Computed values

formula	space group	case	method	calculated band gap [eV]
V2Pd3	I4/mmm, tetragonal	-	r2SCAN meta-GGA	0.00
Rb2GeSb2	Ibam, orthorhombic	-	DD-RSH-CAM	1.25
Al4SeS3	P1, triclinic	lattice fixed to that of Ga4SeS3	r2SCAN+D3(BJ)	1.47
Mo3Cr2	P4/mmm, tetragonal	+1.2% axial strain in the [001] direction	OFR2	0.00
Ba2AgCu4Sb3	P-4m2	-	HSE06 hybrid DFT	0.00
defect chalcopyrite HgGa2Te4	-	-	PBEsol+D3(BJ)	0.65
rhombohedral CaUO4	-	-	M06-SX	4.54
TaW2Pt	Fm-3m, cubic	-	r2SCAN meta-GGA	0.00
Ti3Ta3C4	P3m1, trigonal	-	HSE06 hybrid DFT	0.00
Heusler MnNi2Sb	Fm-3m, cubic	-	DFT-LDA	0.00
Rh8Ge	I4/mmm	+3% biaxial strain in the (110) plane, other dimensions held	HSE06 hybrid DFT	0.00
BrI	Cmcm, orthorhombic	(001) in-plane biaxial strain of -2%	HSE06+D3	2.23